Simulation summary

Calculations on Cu2HgIn2Se5 (Cm) with r2SCAN meta-GGA yield a volume of 26 Å³/atom.
With DFT (PBEsol), we obtain for Ti2NbCu6Al3 (P4/mmm) (-1.5% biaxial strain in the (001) plane) a magnetic moment of 0.1 μB/atom.
With PBEsol+D3(BJ), we obtain for C2H6Zn (P2_1/c) (at 2 GPa) a calculated band gap of 4.2 eV.
With PET-OMat-S (machine-learned potential), we obtain for UCoGa5 (P4/mmm) (+3% uniaxial strain along [001], other dimensions held) an energy relative to the unstrained cell of 7.749 meV/atom and a uniaxial stress, positive in tension of 4.523 GPa.